Computed values

We ran r2SCAN+U on MnZrV2O8 (I-4) and found that its mean atomic volume is 11 Å3/atom.
We ran r2SCAN+U on FeSbO4 (Pmn21) and found that its mean atomic volume is 11 Å3/atom.
When Ag2AlBS4 (Pc) is calculated with r2SCAN meta-GGA, the mean atomic volume is 19 Å3/atom.
We ran r2SCAN+rVV10 on NaSbSe2 (P4122) and found that its mean atomic volume is 26 Å3/atom.
When AsCuHg2S4 (Cm) is calculated with r2SCAN+rVV10, the mean atomic volume is 22 Å3/atom.
When KNa2P (Fm-3m) is calculated with r2SCAN meta-GGA, the mean atomic volume is 23 Å3/atom.
We ran r2SCAN+rVV10 on Na2(OH)2·3H2O (Cmm2) and found that its mean atomic volume is 8 Å3/atom.
When Fe3O6V (Pna21) is calculated with r2SCAN+U, the mean atomic volume is 11 Å3/atom.